DFT results

| Crystal | Symmetry | System | Theory | VBM depth below vacuum [eV] |
|---|---|---|---|---|
| ZnBe2S3 | Fdd2 | (100) surface | r2SCAN+rVV10 | 6.62 |